Simulation summary

Within r²SCAN+D3(BJ), orthorhombic PbH3BrClF (Pnma) is found to have a conduction-band effective mass of 1.69 m0.

Within MACE-MPA-0 (machine-learned potential), hexagonal Hf4GaGeC2 (P-6m2) is found to have a volume per atom of 16.2 Å^3/atom.

hexagonal potassium platinum hydride KPtH3 (P63/mmc) (keeping the KPdH3 lattice) was studied in HSE06, where its calculated band gap equals 0.00 eV.

tetragonal vanadium germanide V7Ge (I4/mmm) was studied in LDA, where its calculated band gap equals 0.00 eV.

monoclinic C4H6N6O3 (C2/c) (-1.2% isotropic strain within the (001) plane) was studied in HSE06+D3, where its maximum first-shell bond length around oxygen equals 1.352 Å.

Within PET-OMAD-S (machine-learned potential), Ti3Pt4Bi4 (I-42m) (+2% biaxial strain in the (100) plane, other dimensions held) is found to have an energy difference ΔE with respect to the unstrained lattice of 12.66 meV per atom and an average in-plane stress (tensile positive) of 4.315 GPa.

rhombohedral magnesium zinc bismuth selenide MgZnBi4Se8 (R3m) was studied in r²SCAN50, where its calculated lowest direct bandgap equals 3.644 eV.

trigonal intermetallic Nb3Al2Mo4 (P-3m1) was studied in PBEsol, where its C33 equals 335.8 GPa, its C44 equals 65.66 GPa, its Poisson's ratio from the Hill-averaged bulk and shear moduli equals 0.337, its polycrystalline P-wave velocity equals 5.934 km s⁻¹, its isotropic aggregate VS equals 2.944 km s⁻¹ and its ΘD (elastic) equals 390.2 K.

Within GW (G0W0@PBE), monoclinic CsKTi2O12I2 (C2) is found to have a calculated lowest direct bandgap of 4.364 eV.

Within BEEF-vdW, rhombohedral rubidium bismuth chloride RbBiCl6 (R-3m) (keeping the CsBiCl6 lattice) is found to have a calculated band gap of 0.45 eV.

Within PBEsol, monoclinic RbHSe (P21/m) is found to have a ΔHf of -0.69 eV atom⁻¹.

Within r2SCAN, tetragonal intermetallic Ti5Co4Pt (P4/mmm) (remark: doubtful: it includes the strain energy of another functional's geometry) is found to have a ΔHf of -0.49 eV atom⁻¹.

ZrVW (Imma) (-1.2% uniaxial strain along [001]) was studied in PET-MAD-S 1.6 (machine-learned potential), where its volume per atom equals 17.6 Å^3/atom.

Within PBEsol, rhombohedral barium zinc oxide Ba6Zn5O15 (R32) (remark: doubtful: a missing or small moment may come from starting with too little spin, or none) is found to have a DOS within ~0.4 eV of EF of 1.059 states/eV per atom.

HgMn6S7 (I-4m2) was studied in PBEsol+DMFT, where its largest long-lived d-shell local moment in the paramagnetic state equals 4.793 μ_B and its maximum instantaneous local moment of a d shell equals 4.814 μ_B.

Within PBEsol, rhombohedral chromium nickel silicide Cr3NiSi4 (R3) is found to have a volume per atom of 11.6 Å^3/atom.

Within PBEsol, orthorhombic Cs4Ag2PAs (Amm2) (remark: doubtful) is found to have a conduction-band effective mass of 0.36 m0.

cubic intermetallic WCo7 (Fm-3m) was studied in r2SCAN, where its volume per atom equals 11.1 Å^3/atom.

hexagonal intermetallic BaRu3Ni2 (P6/mmm) was studied in PET-OMat-S (machine-learned potential), where its B0 equals 134 GPa.

Within AM05, PdFe2Te4 (C2/m) (spins up-down-up-down) is found to have a net magnetic moment μ of 0.00 μ_B/atom.

monoclinic H8Mn3P2O12 (P21/c) was studied in HSE06 (remark: not the ground state; without LO-TO splitting), where its highest-frequency Γ mode without LO–TO splitting equals 3414 cm-1.

K4WO5 (I4) (+2% biaxial strain in the (110) plane) was studied in HSE06, where its unit cell dimension c equals 5.689 Å, its ρ equals 3.776 g/cm^3, its average nearest-neighbour interatomic distance equals 2.158 Å, its d_min(W–first shell) equals 1.797 Å and its maximum first-shell bond length around tungsten equals 1.910 Å.

Within r2SCAN, wurtsalt ZnZrN2 (P3m1) is found to have a direction-averaged hole mass mh (harmonic mean) of 0.479 m0, a Hill-averaged shear modulus GH of 89.01 GPa, a Hill-averaged Young's modulus of 231.5 GPa, a C11 of 364.3 GPa and a C12 of 137.1 GPa.

Within HSE06+D3(BJ), ZrVS2Se2 (P-6m2) is found to have a net magnetic moment μ of 0.18 μ_B/atom.

Within SCAN0, triclinic C28H12F4N4O2S2 (P-1) is found to have a calculated lowest direct bandgap of 1.518 eV.

tetragonal strontium platinum copper germanide SrPtCuGe2 (I-4m2) was studied in r2SCAN, where its DOS within ~0.2 eV of EF equals 0.459 states/eV per atom.

monoclinic Mg3SnSi2O8 (C2/m) was studied in SCAN, where its calculated band gap equals 2.50 eV.

Within PBEsol, monoclinic potassium titanium oxide K2Ti4O9 (C2/m) ([010] axis strained uniaxially by +2.4%) is found to have a direction-averaged hole mass mh (harmonic mean) of 4.389 m0, an energy difference ΔE with respect to the unstrained lattice of 4.082 meV per atom and a uniaxial stress (+ tensile, − compressive) of 4.133 GPa.

monoclinic Fe2P2O7 (C2/m) ([010] axis strained uniaxially by +1%) was studied in GW (G0W0@r²SCAN) (remark: doubtful: this method may have relaxed the cell to another structure than the given one), where its calculated band gap equals 2.63 eV.

Within rev-vdW-DF2, Sc2AlInTe6 (Cm) is found to have a ΔHf of -0.73 eV atom⁻¹.

β-O (R-3m) (0.5 GPa) was studied in HSE06+D3 (remark: doubtful: the pseudopotential, basis or grid may have caused an error), where its volume per atom equals 17.5 Å^3/atom.

Within r2SCAN, NaInMoF6 (P312) (remark: doubtful: the cell isn't fully relaxed) is found to have a volume per atom of 17.4 Å^3/atom.